r2SCAN meta-GGA gives SrLaPt (#59) a mass density of 6.23 g cm⁻³, an energy above the convex hull of competing phases of 7 meV/atom, a cohesive energy of 4.65 eV atom⁻¹ and an electronic density of states at the Fermi level N(E$_{F}$) of 0.74 per eV per atom.
r2SCAN meta-GGA predicts that YPd$_{5}$P (#123) has a cell volume per atom of 16.2 A^3/atom.
r2SCAN meta-GGA predicts that EuAl$_{12}$O$_{19}$ (#186) has a cell volume per atom of 9.2 A^3/atom.
r2SCAN+rVV10 predicts that ZrCoIn (#51) has an E$_{form}$ of -0.33 eV atom⁻¹.